Calculated properties

According to r2SCAN+U+rVV10, NiFe2Cl6 [I-42d] has a largest atomic moment of 3.60 μB, a magnetisation of 0.61 T and a lead of parallel spins over the best other order of 1 meV per magnetic atom.
According to DFT (r2SCAN), AuInHfF6 [Fmmm, No. 69] has a formation energy of -2.97 eV/atom.
According to DFT (r2SCAN), Mn3H2 [Cmcm, No. 63] has a magnetic moment of 0.50 μB/atom.
At the r2SCAN with independent particles and G0W0's gap level, NaScGeS4 [Pnma, No. 62] (gap: G0W0, wavelength: 589, thickness: 500) shows a spread of the onset of absorption between polarisations of 0.29 eV, an absorption coefficient at 589 nm of 0.00 per μm, a limiting solar efficiency of a film 500 nm thick of 1.0 %, an electronic permittivity by independent particles of 5.14 and a Abbe number of 16.1.
At the r2SCAN+U level, FeSc4SbO10 [Pm, No. 6] shows a formation energy of -3.04 eV/atom.
At the DFT (r2SCAN) level, Mn7Al19 [P-3m1, No. 164] shows a formation energy of -0.20 eV/atom.
At the r2SCANh level, GaAlN2 [Pmc21, No. 26] shows a magnetic moment of 0.00 μB/atom.
At the DFT (r2SCAN) level, Mn2Fe5GaN8 [Cmm2, No. 35] shows a bulk modulus of 169 GPa.
According to DFT (r2SCAN), SrAg2As2O7 [C2, No. 5] has a formation energy of -1.48 eV/atom.
According to DFT (r2SCAN), Na3Pd2AuSe4 [Cm] has a shear modulus of 8 GPa and a Young's modulus of 21 GPa.
At the DFT (r2SCAN) level, InGe5N7 [F-43m, No. 216] shows a magnetic moment of 0.00 μB/atom.
According to DFT (r2SCAN), Sr2Ge [Fm-3m] has a formation energy of -0.64 eV/atom.